{"compound": "orthorhombic ScGe(010)/rhombohedral RbNdS2(10-14) interface", "method": "r²SCAN+rVV10", "shortest distance across the interface [Å]": 2.64, "interface dipole potential [eV]": 0.51}
{"compound": "interface between Al3Sc(111) and wurtzite-type AlN(10−10)", "method": "r²SCAN+rVV10", "remark": "this method failed its lab check", "work of separation [J/m2]": 2.22, "metal–substrate work of adhesion Wa (not exceeding 2σ_metal) [J/m2]": 2.22, "equilibrium wetting angle θeq [°]": 61}
{"compound": "cubic ScPt(110)/cubic MgSe2(110) interface", "method": "r²SCAN+rVV10", "remark": "this method failed a lab check: work of separation", "work of separation [J/m2]": 2.20}
{"compound": "cubic VH2(110)/hexagonal AcBr3(10-11) interface", "method": "r²SCAN+rVV10", "shortest distance across the interface [Å]": 2.50, "interface dipole potential [eV]": -0.66}
{"compound": "tetragonal AgAlSe2(110)/cubic Si(111) interface", "method": "r²SCAN+rVV10", "shortest distance across the interface [Å]": 2.33}
{"compound": "cubic Si(100)/orthorhombic ZnGeN2(010)", "method": "r²SCAN+rVV10 with HSE06 band edges", "VBM of Si relative to ZnGeN2 [eV]": 2.27, "CBM of Si relative to ZnGeN2 [eV]": 0.12}
{"compound": "BiLuO3/LaScO3 heterostructure, coherently strained to (001)-oriented BiLuO3", "method": "a dielectric-dependent hybrid + spin-orbit coupling", "VBM of BiLuO3 relative to LaScO3 [eV]": 0.865, "calculated energy gap of BiLuO3 [eV]": 3.557, "calculated energy gap of LaScO3 [eV]": 5.973}
{"compound": "P63/mmc ZrNi3(0001) on C2/m Y2Si2O7(010)", "method": "r²SCAN+rVV10", "shortest distance across the interface [Å]": 2.07, "interface dipole potential [eV]": 2.61}
{"compound": "interface between Mo(110) and rutile-type IrO2(100)", "method": "r²SCAN+rVV10", "remark": "this method failed its lab check", "work of separation [J/m2]": 4.63, "metal–substrate work of adhesion Wa (not exceeding 2σ_metal) [J/m2]": 4.63, "equilibrium wetting angle θeq [°]": 68}
{"compound": "bcc Cr(110)/cubic LaAlO3(110) interface", "method": "r²SCAN+rVV10", "shortest distance across the interface [Å]": 2.03, "interface dipole potential [eV]": 0.99}
{"compound": "AlN(0001) covered by Au3In", "method": "r²SCAN with HSE06 band edges", "remark": "this method failed its lab check", "φBn [eV]": 2.34, "φBp [eV]": 3.27}
{"compound": "trigonal Te(10-10)/rhombohedral BaGeF6(01-12) interface", "method": "r²SCAN+rVV10", "work of separation [J/m2]": 0.22, "shortest distance across the interface [Å]": 2.88, "interface dipole potential [eV]": -0.03}
{"compound": "orthorhombic GeAsSe(001)/loellingite FeAs2(010)", "method": "r²SCAN+rVV10 with HSE06 band edges", "VBM of GeAsSe relative to FeAs2 [eV]": -0.25, "CBM of GeAsSe relative to FeAs2 [eV]": 0.70}
{"compound": "In0.625Ga0.375As0.625P0.375/In0.75Ga0.25As0.875P0.125 on InP(001)", "method": "HSE06 + spin-orbit coupling", "CBM of In0.75Ga0.25As0.875P0.125 relative to In0.625Ga0.375As0.625P0.375 [eV]": -0.185, "VBM of In0.625Ga0.375As0.625P0.375 relative to In0.75Ga0.25As0.875P0.125 [eV]": -0.121, "calculated energy gap of In0.625Ga0.375As0.625P0.375 [eV]": 0.871, "calculated energy gap of In0.75Ga0.25As0.875P0.125 [eV]": 0.565}
{"compound": "D0a TaNi3(010)/InSe(0001) (P6_3/mmc) interface", "method": "r²SCAN+rVV10 with HSE06 band edges", "remark": "this method failed a lab check: a barrier's change between two metals on one substrate", "φBn [eV]": 0.25, "φBp [eV]": 0.87}
{"compound": "P-for-Ge or P-for-Si substitution at the heterointerface of SiO2 on (001)-oriented Si0.5Ge0.5", "system": "at a coverage of 1.62 × 10¹⁴ atoms cm⁻²", "method": "r²SCAN", "remark": "an idealized interface; this method failed its lab check", "impurity segregation energy (interface minus bulk Si0.5Ge0.5) [eV]": -0.25}